Computed values

## GeTiO4 (space group Pmmm), on the lattice of GeSiO4
HSE06 results
calculated direct band gap: 3.516 eV

## MgCdSe2 (space group P-4m2), on the lattice of MgCdS2
HSE06 results
calculated direct band gap: 2.812 eV